Simulation summary

Compound	Case	Theory	Remark	Shortest bond length Ir-Ir [Å]	Longest bond length Ir-Ir [Å]	Bond length Ir-Si (to the adsorbate) [Å]
Ir(111)-(2×2) with 0.25 ML of O in fcc sites	surface Ir atom (bonded to 9 Ir, and to Si of the adsorbate; 1.2 Å below the adsorbate-free surface's top heavy atom) beside reacted SiH2I2 (split into HISi (on Ir and O), OH (with O from the slab, with no bond to the surface) and I (on Ir)), adsorption density 0.98 nm⁻²	r2SCAN+rVV10	other products may be lower	2.66	2.76	2.30